At the DFT (r2SCAN) level, Zn5Al4 [I4/mmm, no. 139] shows an interband ε2 (3 eV) of 9.8 and an interband ε2 (5 eV) of 1.4.